Simulation summary

crystal, case, functional, result
MoTiSe2Te2, two-dimensional structure, DFT-PBEsol, "near-Fermi-level density of states (DOS, window half-width ≈ 0.2 eV) 0.552 states/eV per atom"
CuPt-ordered InP0.5As0.5, -2% biaxial strain in the (0001) plane, GFN1-xTB (tight binding), lowest zone-center optical phonon frequency (negative if imaginary) 24.96 cm^-1